1. InAl3C3 [P-6m2], -0.5% uniaxial strain along [0001]: DFT (r2SCAN) calculated band gap 0.00 eV